Simulation summary

PET-OMat-S (machine-learned potential) gives Au4C3 (R-3m) (remark: doubtful: it relaxed to a cell whose proportions differ from the given one's by over 8%) a ΔHf of 1.6 eV per atom.